Computed values

W₃PbRb₂O₁₂ in R3̄m by DFT (r2SCAN) => formation energy from the elements -2.12 eV/atom